DFT results

Calculations on the sodium interstitial in 4H-SiC (4H host, 1×10²⁰ defects per cm³ in charge state +1, scattering by free electrons and holes omitted) with HSE06 (partly with r2SCAN force constants) + T-matrix and Boltzmann transport (remark: the same calculation in r2SCAN missed its lab check on dopants that give free carriers; the defect's scattering is probably a little low; from a small supercell, whose images affect the defect strongly) yield a mean phonon-defect scattering rate τ⁻¹ at a frequency of 2 THz of 0.098 ns⁻¹, a mean phonon-defect scattering rate τ⁻¹ at a frequency of 3 THz of 0.52 ns⁻¹, a mean phonon-defect scattering rate τ⁻¹ at a frequency of 4 THz of 1.7 ns⁻¹, a mean phonon-defect scattering rate τ⁻¹ at a frequency of 6 THz of 10 ns⁻¹, a mean phonon-defect scattering rate τ⁻¹ at a frequency of 8 THz of 54 ns⁻¹ and a mean phonon-defect scattering rate τ⁻¹ at a frequency of 12 THz of 140 ns⁻¹.